Calculated properties

formula & space group & system & functional & remark & result \\
\hline
orthorhombic CN$_4$Si$_2$ & Aea2 & -1% biaxial strain parallel to (001) & DFT-PBEsol & - & energy relative to the unstrained cell 3.328 meV/atom; mean in-plane stress, positive in tension -3.848 GPa \\
orthorhombic AgGaRu & Pmmm & - & hybrid DFT (HSE06) & - & energy of formation 0.08 eV per atom \\
monoclinic Li$_2$ScSe$_4$Y & P2/m & - & DFT-PBEsol & - & energy of formation -1.66 eV per atom \\
orthorhombic BrIS$_2$Sc$_2$ & Pmm2 & - & r2SCAN+D3(BJ) & - & volume 27.4 Å³ per atom \\
trigonal AgCl$_6$RbSn & P312 & - & hybrid DFT (HSE06) & without LO-TO splitting & top optical phonon 301 cm⁻¹ \\
tetragonal NiPdZn$_2$ & P4/mmm & - & RPA@r2SCAN & - & energy of formation -0.43 eV per atom \\
cubic AsPdSc & F-43m & - & DFT-PBEsol & - & mean electron mass 0.59 electron masses \\
NbMoS4 & Pm & - & rMS-RPBEl & doubtful: it includes the strain energy of another functional's geometry & energy of mixing from MoS2 and NbS2 in the R3m structure 12.48 meV/atom \\
monoclinic CaCd$_2$Cs$_2$S$_4$ & C2/m & under uniaxial strain of -1.2% in the [100] direction & DFT (r2SCAN) & - & volume 29.1 Å³ per atom \\
tetragonal Ni$_2$PdPt & P4/mmm & - & EAM (force field) & - & shear modulus (Hill average) 54.94 GPa; Young's modulus (Hill average) 150.9 GPa; elastic constant C11 248.5 GPa; elastic constant C12 166.2 GPa; elastic constant C13 182.2 GPa; elastic constant C33 225.2 GPa \\
monoclinic Cd$_2$Mg$_3$S$_6$Zn & Cm & - & DFT-PBEsol & - & volume 22.7 Å³ per atom \\
orthorhombic Ca$_2$InPd$_2$ & Immm & constrained to the Ca$_2$Pd$_2$Ag lattice & DFT (r2SCAN) & - & mean distance to the nearest neighbour 2.808 Å; mean distance from the In site to its 4 nearest neighbours 2.714 Å \\
Al4N3As & Cm & - & hybrid DFT (HSE06) & - & volume 13.0 Å³ per atom \\
ScPt2Zn & P4/mmm & - & r2SCAN+SOC & - & volume 15.9 Å³ per atom \\
trigonal MoSeTe & P-3m1 & constrained to the ZrSeTe lattice & PBEsol+DMFT & - & largest lasting moment of a d shell in the paramagnet 1.615 μB; largest instantaneous moment of a d shell 2.385 μB; mass enhancement of the quasiparticles 3.008 \\
rhombohedral ordered MgS$_{0.5}$Se$_{0.5}$ & R-3m & - & PET-OMAD-S (machine-learned potential) & - & shear modulus (Hill average) 46.74 GPa; Young's modulus (Hill average) 115.2 GPa; elastic constant C11 132.6 GPa; elastic constant C12 40.17 GPa; elastic constant C13 42.01 GPa; elastic constant C33 132.5 GPa \\
orthorhombic ClO$_2$Rb & Cmcm & -1% biaxial strain parallel to (001) & DFT (LDA) & - & energy relative to the unstrained cell 0.614 meV/atom; mean in-plane stress, positive in tension -0.545 GPa \\
hexagonal MoNiRu & P-6m2 & - & DFT-PBEsol & - & density 10.72 g/cm³; mean distance to the nearest neighbour 2.481 Å; lattice constant a 4.168 Å; lattice constant c 2.632 Å; mean distance from the Ru site to its 11 nearest neighbours 2.631 Å \\
tetragonal MgRhZr$_2$ & P4mm & pressure: 4.5 GPa & DFT (r2SCAN) & - & lattice constant a 3.217 Å; lattice constant c 7.283 Å; density 6.823 g/cm³; mean distance to the nearest neighbour 2.821 Å; shortest distance from Rh to its first shell of neighbours 2.732 Å; longest distance from Rh to its first shell of neighbours 2.741 Å \\
orthorhombic AsF$_3$ (trifluoroarsine) & Cmcm & - & evGW0@PBEsol & - & calculated smallest direct gap 7.316 eV \\
monoclinic La$_2$O$_{12}$Ta$_2$Y$_3$ & C2/m & - & DFT (r2SCAN) & - & highest zone-centre vibration of the computed cell 751.7 cm⁻¹; energy of mixing from La5Ta2O12 and Y5Ta2O12 in the C2/m structure 25.34 meV/atom \\
orthorhombic GaInMgSc & Pmmm & - & hybrid DFT (HSE06) & - & lowest optical phonon at the zone centre (negative if imaginary) 111.2 cm⁻¹ \\
monoclinic AgKO$_4$Zn$_3$ & Cm & (010) plane strained biaxially by +2.4%, remaining dimensions unchanged & rev-vdW-DF2 & - & calculated band gap 0.18 eV \\
GeSiO4 & Cmmm & at 9 GPa & PET-OMat-S (machine-learned potential) & - & volume 8.6 Å³ per atom \\